Computed values

Crystal  Symmetry  System  Theory  Remark  Result  experiment
CaInGe  P6_3/mmc  tantalum dopant on a calcium site (next to 6 Ge), 6.25% Ta doping  rev-vdW-DF2  -  density of states N(E) averaged over approximately EF ± 0.4 eV 0.325 states/eV per atom  -
HgZn4S3Te2  Cm  -  PBEsol  -  calculated bandgap energy 0.65 eV  -
Y2Sb  P4/nmm  (100) surface, 6.6 Å film  r2SCAN  -  specific surface energy 1.02 J m⁻²  -
TaW2Mo2Si10  I4/mmm  -  rev-vdW-DF2  -  density of states N(E) averaged over approximately EF ± 0.4 eV 0.181 states/eV per atom  -
SrPtGa3  C2/c  -  r2SCAN+D3(BJ)  -  density of states N(E) averaged over approximately EF ± 0.4 eV 0.308 states/eV per atom  -
In3P2Sb  Cmc21  (110) surface, 4.2 Å film  LDA  -  EA 3.74 eV  -
MoRu2Si  P4/mmm  (110) surface, 6.0 Å film  r2SCAN+SOC  -  specific surface energy 2.58 J m⁻²  -
Mo2S3Se  R3m  neutral molybdenum vacancy defect (site 1 of 4), 36 atoms per supercell, pure elements as reference  rVV10  -  defect formation energy 5.50 eV  -
Ba3Sr3Ca8  P-1  neutral barium-on-calcium antisite (next to 4 Ba, 6 Ca and 2 Sr), 28 atoms per supercell, pure elements as reference  r2SCAN+SOC  doubtful: it includes the strain energy of another functional's geometry  defect formation energy 0.10 eV  -
hexagonal Pd2Si  -  -  PBEsol  doubtful  Voigt–Reuss–Hill shear modulus 61.80 GPa; Poisson's ratio (Voigt–Reuss–Hill average) 0.363; longitudinal wave velocity of the polycrystalline aggregate 5.461 km/s; isotropic aggregate VS 2.535 km/s; Debye temperature from elastic wave velocities 353.8 K  Debye temperature = 337 K (calorimetric, low-temperature specific heat)
Pb3Se2Te  C2/m  -  r2SCAN  -  calculated bandgap energy 0.67 eV  -
LaScGe2O7  C2  -  HSE06  -  calculated largest energy gap near the Fermi level 5.832 eV; calculated highest occupied to lowest unoccupied eigenvalue gap 5.832 eV  -
B6P2AsSb3  P3m1  neutral boron-on-antimony antisite (site 2 of 3), 48 atoms per supercell, pure elements as reference  r2SCAN  -  defect formation energy 1.47 eV  -
TaSn2Se6  -  neutral selenium-on-tin antisite in a sheet, supercell size: 27 atoms  r2SCAN  -  density of states N(E) averaged over approximately EF ± 0.4 eV 0.277 states/eV per atom  -
CoAu3Al6  P3m1  copper dopant on a gold site (next to 7 Al), on 1 of 12 sublattice sites  HSE12s  -  density of states N(E) averaged over approximately EF ± 0.4 eV 0.172 states/eV per atom  -
MnRhNiGa(110) surface  F-43m  film 4.2 angstroms in thickness  r2SCAN+rVV10  -  calculated bandgap energy 0.00 eV  -
La2ZnPtO6(11-20) surface  R-3  film 11.4 angstroms in thickness  r2SCAN  -  calculated direct band gap 0.993 eV  -
La4Au3Ag  Pm  hafnium dopant on a lanthanum site (site 4 of 4), on 1 of 16 sublattice sites  HISS  -  density of states N(E) averaged over approximately EF ± 0.4 eV 0.656 states/eV per atom  -
RbTl2TaSe4  I-42m  -  PBEsol  -  threshold energy for strong absorption (10 per micrometer) 2.566 eV; reflectivity R(λ = 589 nm) 28.97 %; n at 589 nm 3.331; absorption index k at 589 nm 0.000; n at 193 nm 1.310; absorption index k at 193 nm 1.766  -
In2SnGeTe4  P2/m  bismuth dopant on a tellurium site (next to 2 Ge, 3 In and 1 Sn), 6.25% Bi doping  rev-vdW-DF2  -  density of states N(E) averaged over approximately EF ± 0.4 eV 0.443 states/eV per atom  -
CsKS2  Imm2  -  MACE-MPA-0 (machine-learned potential)  doubtful: it relaxed to a cell whose proportions differ from the given one's by over 8%  incompressibility 15 GPa  -
CsHg2InSe4(010) surface  I222  film 12.6 angstroms in thickness  PBEsol  -  specific surface energy 0.11 J m⁻²  -
Mg3Cd2HgS6  Cm  neutral sulfur vacancy defect (site 3 of 6), supercell size: 36 atoms  MGGAC  -  calculated largest energy gap near the Fermi level 2.338 eV; calculated highest occupied to lowest unoccupied eigenvalue gap 2.338 eV  -
Ba4PBiO(100) surface  I4mm  film 10.2 angstroms in thickness  r2SCAN  -  VBM depth below vacuum 2.03 eV  -
TiCuAl6  P4/mmm  neutral interstitial boron atom, supercell size: 32 atoms  LDA  -  density of states N(E) averaged over approximately EF ± 0.4 eV 0.490 states/eV per atom  -
MgB4  Pnma  tantalum dopant on a magnesium site, on 1 of 8 sublattice sites  r2SCAN  -  lattice constant a 5.394 angstrom; cell parameter along the b axis 4.362 angstrom; c lattice constant 7.506 angstrom; average nearest-neighbor distance at the 5-coordinate dopant site 2.464 angstrom; atomic volume change ΔΩ/Ω0 -0.559 %  -
MnPt6Ni5(001) surface  P2/m  film 6.5 angstroms in thickness  r2SCAN  -  density of states N(E) averaged over approximately EF ± 0.2 eV 0.853 states/eV per atom; near-EF spin polarization -60.71 %; maximum spin magnetic moment on a single atom 3.912 μB  -
Mg2Y  I41/amd  -  optB86b-vdW  -  density of states N(E) averaged over approximately EF ± 0.4 eV 0.985 states/eV per atom  -
Zr5Sb3P  P6_3/mcm  -  r2SCAN  -  lattice constant a 8.522 angstrom; c lattice constant 6.009 angstrom  -
ZnCrAlS4  Imma  neutral Cr-on-Al antisite, 28-atom cell  HISS  -  calculated largest energy gap near the Fermi level 2.608 eV; calculated highest occupied to lowest unoccupied eigenvalue gap 2.608 eV; net spin magnetic moment per cell 15 μB; maximum spin magnetic moment on a single atom 2.994 μB  -
Ta4W3  Cm  (010) surface, 6.4 Å film  r2SCAN  -  specific surface energy 3.60 J m⁻²  -
tetradymite-type Sb2SeTe2  -  beryllium dopant on an antimony site, on 1 of 14 sublattice sites  HSE06+D3(BJ)  doubtful  substitution energy E_sub 0.68 eV  -